gaseous NbF5(py)⁻, doublet, anion of: pentafluoro(pyridine)niobium
functional: ωB97X-D3(BJ)
maximum Hirshfeld spin population ρ_s(F): 0.05
Hirshfeld spin density on py: 0.03